Calculated properties

formula; symmetry; system; functional; remark; result
bare non-crystalline Al₂O₃; -; B atom (bonded to 3 Cl, and to O of the surface) of intact adsorbed BCl3, coverage 0.90 per nm²; r2SCAN on r2SCAN+rVV10 geometries; "one small patch, and a learned potential made the glass; at best metastable, as a reacted form is lower; a bond of the surface opens"; "atoms-in-molecules (AIM) charge on B in the ground state 2.12 e; B Bader charge (core-hole state, incl. hole charge) 1.02 e; change in adsorbate Bader electron population from the ground state to the core-hole state (overestimates electron transfer) 0.43"
bare (101̄0) β-Si₃N₄; -; C atom (bonded to 3 H and C) of intact adsorbed EtSH, coverage 0.76 per nm²; HSE06 ΔSCF on r2SCAN+rVV10 geometries; its lab check passed, but had no case like this; C 1s binding energy (referenced to the vacuum level of the adsorbate-free surface, calibrated to one measured line) 291.14 eV
perovskite BaTiO3 with 4 K for Ba and 4 Nb for Ti in 8 formula units; -; one quasi-random cell, stress-free, space group Cc, pseudocubic axes a ≤ b ≤ c; r2SCAN+rVV10; not checked against measurements; "lattice parameter along the a axis 4.004 angstrom; cell length b 4.012 angstrom; lattice parameter c 4.012 angstrom; cell volume divided by the number of formula units 64.44 Å3; average cation–anion–cation bond angle between linked octahedra 175.6 °; max. cell-angle deviation from 90° 0.1 °"
alpha-quartz germanium(IV) oxide; #152; complex formed by a F-for-O substitution and a F-for-O substitution, charge -1, spin 1/2, about C1 symmetry, nucleus: O with 2 Ge at 1.72 to 1.82 Å, 1.82 Å from the atom with the most spin, the lower in isotropic coupling's size of 2 such; r2SCAN on HSE06 geometries; this charge is never the stable one; "¹⁷O quadrupole coupling constant -6.98 MHz; spin-up minus spin-down electron count in the atom's Voronoi cell 0.058 electrons"
amorphous Ga-Zn oxide (Ga:Zn = 5:1); -; "O atom (bonded to 3 Ga; 3.50 Å from the defect) at interstitial H (charge +1; as a hydroxyl; nearest metals Ga at 2.4 Å, Zn at 2.6 Å, Ga at 2.6 Å, Zn at 3.1 Å and Ga at 3.1 Å)"; LAK on r2SCAN geometries; "such values missed their lab check; a learned potential made the glass; includes a lasting rearrangement of the glass"; C_Q(¹⁷O) 5.39 MHz
hexagonal niobium(III) nitride; #187; Be diffusing by the vacancy mechanism, on N's site, paired with a vacancy of N; PBEsol on r2SCAN geometries; not checked against measurements; solute–vacancy binding energy (positive = attractive) 0.42 eV
4H-carborundum; #186; complex formed by an As-for-Si substitution and a Si vacancy, on the hexagonal site of Si and the quasi-cubic site of Si, net spin 3 μB at charge 0 and 2 μB at charge -1, in a metastable form at charge -1; DD-r2SCAN; "the same atoms are lower as another defect; the spin is unsure; such values missed their lab check"; "vertical luminescence energy for conduction-band electron capture, initial defect charge 0 1.12 eV; vertical photoionization energy for electron emission from charge state -1 1.77 eV; vertical emission energy for radiative hole capture at charge state -1 1.73 eV; vertical photoionization energy for hole emission from charge state 0 2.38 eV"
polar orthorhombic (Pca21) HfO2 with Y on 6.25% of the cation sites and H on 3.12% of the anion sites; -; stress-free, one quasi-random Hf30Y2O62H2 cell; r2SCAN+rVV10; -; "crystal density 10.145 g/cm^3; effective frequency of the polar lattice vibrations 316 cm⁻¹"